Calculated properties

crystal & symmetry & system & theory & total spin magnetic moment of the cell [μB] & highest spin magnetic moment among all atomic sites [μB] \\
\hline
HfZr2TiO8 & C2/m & N substituting for O (next to 1 Hf and 2 Zr), 1 in 24 & DFT (r2SCAN) & 1 & 0.679 \\
CuMnZrS₄ & Imma, no. 74 & As atom occupying a S lattice site (As_{S}) (next to 1 Cu, 1 Mn and 2 Zr), 1 in every 16 substituted & HISS & 15 & 4.250 \\